Simulation summary

compound; case; theory; remark; result
a-InGaO (In:Ga = 2:1); "Ga atom (neighbours O at 1.81, 1.82 and 1.84 Å; nearest metal In at 3.20 Å; 1.93 Å from the defect) with the most spin in its sphere at an O vacancy (charge +1; the missing O was bonded to 2 In and 1 Ga; nearest metals Ga at 1.9 Å, In at 2.0 Å, In at 2.7 Å, In at 3.3 Å and In at 3.5 Å)"; LAK on r2SCAN geometries; "not checked against measurements; a learned potential made the glass; it may ionize in a larger cell; the isotropic part lacks core polarization; this form is never the stable one in HSE06"; "⁶⁹Ga isotropic hyperfine coupling constant 1183 MHz; smallest-magnitude principal value of the ⁶⁹Ga hyperfine tensor 1124 MHz; principal ⁶⁹Ga hyperfine coupling constant of intermediate magnitude 1125 MHz; ⁶⁹Ga hyperfine tensor eigenvalue of greatest magnitude 1300 MHz"
a-GaZnO (Ga:Zn = 5:1); "Ga atom (neighbours O at 1.86, 1.92, 1.92, 2.04 and 2.13 Å; nearest metal Zn at 3.02 Å; 4.85 Å from the defect) at an O vacancy (charge +1; the missing O was bonded to 3 Ga; nearest metals Ga at 1.6 Å, Ga at 2.7 Å, Ga at 2.8 Å, Ga at 3.1 Å and Ga at 3.4 Å)"; DFT (r2SCAN); "not checked against measurements; a learned potential made the glass; this method's Ga and In couplings were 30 to 70% too small in two measured radicals; the isotropic part lacks core polarization; this form is never the stable one in HSE06"; "⁶⁹Ga isotropic hyperfine coupling constant 68.6 MHz; smallest-magnitude principal value of the ⁶⁹Ga hyperfine tensor 66.6 MHz; principal ⁶⁹Ga hyperfine coupling constant of intermediate magnitude 66.9 MHz; ⁶⁹Ga hyperfine tensor eigenvalue of greatest magnitude 72.4 MHz"
a-InGaO (In:Ga = 1:5); "Ga atom (neighbours O at 1.84, 1.84, 1.85 and 1.90 Å; nearest metal Ga at 3.17 Å; 4.08 Å from the defect) at an O vacancy (charge +1; the missing O was bonded to 3 Ga; nearest metals Ga at 1.6 Å, Ga at 1.8 Å, Ga at 2.1 Å, Ga at 3.2 Å and Ga at 3.9 Å)"; LAK on r2SCAN geometries; "not checked against measurements; a learned potential made the glass; the isotropic part lacks core polarization; this form is never the stable one in HSE06"; "⁶⁹Ga isotropic hyperfine coupling constant 66.7 MHz; smallest-magnitude principal value of the ⁶⁹Ga hyperfine tensor 63.0 MHz; principal ⁶⁹Ga hyperfine coupling constant of intermediate magnitude 63.1 MHz; ⁶⁹Ga hyperfine tensor eigenvalue of greatest magnitude 74.1 MHz"
a-GaZnO (Ga:Zn = 1:1); "Ga atom (neighbours O at 1.77, 1.88, 1.90 and 1.92 Å; nearest metal Ga at 2.79 Å; 2.38 Å from the defect) at an O vacancy holding two H (charge +1; as two H on metals; the missing O was bonded to 2 Ga and 1 Zn; nearest metals Ga at 2.0 Å, Zn at 2.0 Å, Ga at 2.4 Å, Zn at 3.1 Å and Ga at 3.2 Å)"; LAK on r2SCAN geometries; "a learned potential made the glass; the structure isn't a minimum in HSE06; the isotropic part lacks core polarization; this form is never the stable one in HSE06"; "⁶⁹Ga isotropic hyperfine coupling constant -26.0 MHz; smallest-magnitude principal value of the ⁶⁹Ga hyperfine tensor -21.7 MHz; principal ⁶⁹Ga hyperfine coupling constant of intermediate magnitude -27.6 MHz; ⁶⁹Ga hyperfine tensor eigenvalue of greatest magnitude -28.8 MHz"
amorphous Ga₂O₃; "Ga atom (neighbours O at 1.87, 1.89, 1.89, 1.91 and 2.16 Å; nearest metal Ga at 2.80 Å; 4.59 Å from the defect) at an O vacancy (charge +1; the missing O was bonded to 3 Ga; nearest metals Ga at 1.7 Å, Ga at 2.3 Å, Ga at 3.1 Å, Ga at 3.3 Å and Ga at 3.6 Å)"; LAK on r2SCAN geometries; "not checked against measurements; a learned potential made the glass; the isotropic part lacks core polarization; this form is never the stable one in HSE06"; "⁶⁹Ga isotropic hyperfine coupling constant 42.9 MHz; smallest-magnitude principal value of the ⁶⁹Ga hyperfine tensor 40.9 MHz; principal ⁶⁹Ga hyperfine coupling constant of intermediate magnitude 41.2 MHz; ⁶⁹Ga hyperfine tensor eigenvalue of greatest magnitude 46.5 MHz"
amorphous phase of In-Ga-Zn-O with 1:2:1 cation stoichiometry; "Ga atom (neighbours O at 1.89, 1.91, 1.91, 1.93 and 2.08 Å; nearest metal Ga at 2.81 Å; 4.93 Å from the defect) at an O vacancy (charge +1; the missing O was bonded to 1 In, 1 Ga and 1 Zn; nearest metals Ga at 1.9 Å, Zn at 2.3 Å, In at 2.5 Å, Ga at 3.2 Å and Zn at 3.2 Å)"; DFT (r2SCAN); "not checked against measurements; a learned potential made the glass; this method's Ga and In couplings were 30 to 70% too small in two measured radicals; the isotropic part lacks core polarization; this form is never the stable one in HSE06"; "⁶⁹Ga isotropic hyperfine coupling constant 95.0 MHz; smallest-magnitude principal value of the ⁶⁹Ga hyperfine tensor 92.0 MHz; principal ⁶⁹Ga hyperfine coupling constant of intermediate magnitude 92.0 MHz; ⁶⁹Ga hyperfine tensor eigenvalue of greatest magnitude 101 MHz"
amorphous phase of In-Ga-Zn-O with 1:4:1 cation stoichiometry; "Ga atom (neighbours O at 1.79, 1.85, 1.87 and 2.00 Å; nearest metal Ga at 2.91 Å; 3.93 Å from the defect) at an O vacancy (charge +1; the missing O was bonded to 3 Ga; nearest metals Ga at 1.7 Å, Ga at 1.9 Å, Ga at 2.6 Å, Zn at 3.4 Å and Ga at 3.4 Å)"; DFT (r2SCAN); "not checked against measurements; a learned potential made the glass; this method's Ga and In couplings were 30 to 70% too small in two measured radicals; the isotropic part lacks core polarization; this form is never the stable one in HSE06"; "⁶⁹Ga isotropic hyperfine coupling constant -25.8 MHz; smallest-magnitude principal value of the ⁶⁹Ga hyperfine tensor -25.2 MHz; principal ⁶⁹Ga hyperfine coupling constant of intermediate magnitude -25.5 MHz; ⁶⁹Ga hyperfine tensor eigenvalue of greatest magnitude -26.8 MHz"
amorphous InGaZnO₄; "Ga atom (neighbours O at 1.81, 1.84, 1.85 and 1.89 Å; nearest metal Ga at 2.92 Å; 4.47 Å from the defect) at an O vacancy (charge +1; the missing O was bonded to 1 Ga and 2 Zn; nearest metals Zn at 1.8 Å, Ga at 1.8 Å, Zn at 2.3 Å, Zn at 2.6 Å and Zn at 3.2 Å)"; DFT (r2SCAN); "not checked against measurements; a learned potential made the glass; it may ionize in a larger cell; this method's Ga and In couplings were 30 to 70% too small in two measured radicals; the isotropic part lacks core polarization; this form is never the stable one in HSE06"; "⁶⁹Ga isotropic hyperfine coupling constant 100 MHz; smallest-magnitude principal value of the ⁶⁹Ga hyperfine tensor 96.0 MHz; principal ⁶⁹Ga hyperfine coupling constant of intermediate magnitude 97.0 MHz; ⁶⁹Ga hyperfine tensor eigenvalue of greatest magnitude 106 MHz"
a-GaZnO (Ga:Zn = 2:1); "Ga atom (neighbours O at 1.82, 1.83, 1.86 and 1.93 Å; nearest metal Ga at 3.03 Å; 4.93 Å from the defect) at an O vacancy (charge +1; the missing O was bonded to 2 Ga and 1 Zn; nearest metals Ga at 1.9 Å, Zn at 2.0 Å, Ga at 2.2 Å, Ga at 3.2 Å and Ga at 3.5 Å)"; LAK on r2SCAN geometries; "not checked against measurements; a learned potential made the glass; the isotropic part lacks core polarization; this form is never the stable one in HSE06"; "⁶⁹Ga isotropic hyperfine coupling constant 47.1 MHz; smallest-magnitude principal value of the ⁶⁹Ga hyperfine tensor 45.0 MHz; principal ⁶⁹Ga hyperfine coupling constant of intermediate magnitude 45.7 MHz; ⁶⁹Ga hyperfine tensor eigenvalue of greatest magnitude 50.6 MHz"
amorphous phase of In-Ga-Zn-O with 1:1:2 cation stoichiometry; "Ga atom (neighbours O at 1.81, 1.83 and 1.84 Å; nearest metal Ga at 3.16 Å; 1.81 Å from the defect) with the most spin in its sphere at an O vacancy (charge +1; the missing O was bonded to 1 Ga and 3 Zn; nearest metals Ga at 1.8 Å, Zn at 2.1 Å, Zn at 2.2 Å, Zn at 2.2 Å and In at 2.9 Å)"; HSE06 on r2SCAN geometries; "not checked against measurements; a learned potential made the glass; it may ionize in a larger cell; this method's Ga and In couplings were 30 to 70% too small in two measured radicals; the isotropic part lacks core polarization; this form is never the stable one in HSE06"; "⁶⁹Ga isotropic hyperfine coupling constant 968 MHz; smallest-magnitude principal value of the ⁶⁹Ga hyperfine tensor 921 MHz; principal ⁶⁹Ga hyperfine coupling constant of intermediate magnitude 925 MHz; ⁶⁹Ga hyperfine tensor eigenvalue of greatest magnitude 1059 MHz"
a-InGaO (In:Ga = 1:2); "Ga atom (neighbours O at 1.86, 1.90, 1.92, 1.98 and 2.07 Å; nearest metal Ga at 2.87 Å; 4.14 Å from the defect) at an O vacancy (charge +1; the missing O was bonded to 1 In and 2 Ga; nearest metals Ga at 1.5 Å, Ga at 2.1 Å, In at 2.2 Å, Ga at 3.4 Å and Ga at 3.4 Å)"; LAK on r2SCAN geometries; "not checked against measurements; a learned potential made the glass; the isotropic part lacks core polarization; this form is never the stable one in HSE06"; "⁶⁹Ga isotropic hyperfine coupling constant 14.1 MHz; smallest-magnitude principal value of the ⁶⁹Ga hyperfine tensor 12.1 MHz; principal ⁶⁹Ga hyperfine coupling constant of intermediate magnitude 12.5 MHz; ⁶⁹Ga hyperfine tensor eigenvalue of greatest magnitude 17.5 MHz"
a-InGaO (In:Ga = 3:1); metal with the most spin at an O vacancy (charge +1); DFT (r2SCAN); "not checked against measurements; a learned potential made the glass; this method's Ga and In couplings were 30 to 70% too small in two measured radicals; the isotropic part lacks core polarization; such forms are almost never the stable ones; some sites may ionize in a larger cell"; "isotropic ⁶⁹Ga hyperfine coupling (mean over 9 sites where that is Ga) 1560 MHz; isotropic ⁶⁹Ga hyperfine coupling (lowest of 9 sites where that is Ga) 991 MHz; isotropic ⁶⁹Ga hyperfine coupling (highest of 9 sites where that is Ga) 2249 MHz; scatter (1σ) of the isotropic ⁶⁹Ga hyperfine coupling (over 9 sites where that is Ga) 446 MHz"